Formula	Symmetry	Case	Theory	Remark	Result	experiment
Mg2Bi3SbO12	#35	-	r²SCAN	-	density 7.402 g/cm³; mean distance to the nearest neighbour 2.043 Å; lattice constant a 6.772 Å; lattice constant b 6.795 Å; lattice constant c 9.646 Å; mean distance from Bi to its 6 nearest neighbours 2.103 Å	-
Hf3Ru3As2P	#143	point defect Si_As (next to 3 Hf and 6 Ru), 1-in-6 replacement	PBEsol	-	density of states within about 0.4 eV of the Fermi level 0.491 states/eV per atom	-
ZnO(110)	#216	6.5 Å thick	PBE	-	electron affinity 4.6 eV	ZnO (P63mc): electron affinity 4.35 eV (approximate)
chalcopyrite MgSnAs2	-	point defect Ga_Sn, 1-in-8 replacement	PBE	-	lattice constant a 6.110 Å; lattice constant c 12.08 Å; mean distance from the doped site to its 4 nearest neighbours 2.502 Å; change in volume per atom -1.372 %	-
SrPd5	#191	neutral point defect O_i, 36-site supercell, μ_Pd at the Pd-rich limit	vdW-DF-cx	doubtful: it includes the strain energy of another functional's geometry	formation energy -0.8 eV	-
Pb4Zr2HfSnO12	#107	-	SevenNet-0 (machine-learned potential)	doubtful: the cell and its end members may not have kept one structure	energy of mixing from Pb2ZrSnO6 and Pb2ZrHfO6 in the P4mm structure -3.948 meV/atom	-
TiIn3O6	#146	-	PBE	-	density 6.336 g/cm³; mean distance to the nearest neighbour 2.076 Å; lattice constant a 5.515 Å; lattice constant c 14.57 Å; mean distance from Ti to its 6 nearest neighbours 2.047 Å; mean distance from In to its 6 nearest neighbours 2.260 Å	-
WMo3Se2Te6	#6	freestanding sheet, 1 layer thick	PET-MAD-S 1.6 (machine-learned potential)	doubtful: it includes the strain energy of another functional's geometry	formation energy -0.3 eV per atom	-